Calculated properties

Crystal; Symmetry; Case; Method; Remark; Result
O vacancy near the interface of an amorphous SiO2 layer on a MoS2 monolayer; -; 4.1 Å inside amorphous SiO2 from interface 1, site coordinated by 2 Si, Fermi level at the valence band maximum of single-layer MoS2, relative to O2 molecules; HSE06+D3(BJ); "one site in one model; not checked against measurements"; "formation energy (charge +1) 7.08 eV; formation energy (charge 0) 5.25 eV"
CHCHCHCHCH on Ir(100); -; -; optB88-vdW//rev-vdW-DF2; "the same calculation in rev-vdW-DF2 missed its lab check; some starts fell apart, so it may be short-lived"; formation energy (against CH4(g) and H2(g)) 3.37 eV
hydrogen interstitial (H_i) in the vicinity of the SiO2–4H-SiC(1-100) interface; -; on the amorphous SiO2 side of interface 2 at 5.6 Å, 1 O neighbours in the +1 state and 1 O in the -1 state, Fermi level at the valence-band maximum of 4H-SiC, isolated H2 molecules as reservoir; HSE; "one site in one model; not checked against measurements"; formation energy (charge +1) -0.64 eV
titanium monosilicide (TiSi); Pnma, orthorhombic; neutral missing Ti atom, chemical potentials bounded by the elemental phases or spontaneous vacancy formation, competing compounds not considered; PBEsol on r²SCAN geometries; not checked against measurements; "formation energy (Ti-rich) 3.44 eV; formation energy (Si-rich) 1.74 eV"